First-principles data

α-cristobalite SiO2(101) with a single-silanol density of 4.9 nm⁻², reaction B-O-H* + InMe3 → B-O-InMe2* + CH4 (next cycle's ligand exchange; following O-H* + BCl3 → O-BCl2* + HCl and then O-BCl2* + H2O → O-BCl(OH)* + HCl and then O-BCl(OH)* + H2O → O-B(OH)2* + HCl; the grafted B is bonded to one O of the surface), cell area 1.63 nm² | r²SCAN+rVV10 (remark: other bonds change too) | d_In–O (newly formed bond, final state): 2.47 Å
OH-covered wurtzite ZnO(0001) with 5.6 bridging OH groups per nm², reaction O-In(acac)2* + H2O → O-In(OH)(acac)* + Hacac (co-reactant's ligand exchange; following O-H* + In(acac)3 → O-In(acac)2* + Hacac; the grafted In is bonded to one O and one OH of the surface), 1.08 nm² supercell | r²SCAN+rVV10 (remark: the polar slab has an unscreened field) | d_In-O (new bond, final state): 2.13 Å | d_H-O (new bond, final state): 0.96 Å